Computed values

| Crystal | Method | Remark | Ea for exchange with a surface atom [eV] |
|---|---|---|---|
| isolated W adatom on 2 ML of pseudomorphic Ti on Ta(110) | DFT-PBEsol | not checked against measurements; a lower route may have been missed; the added element's arrangement is assumed | 0.689 |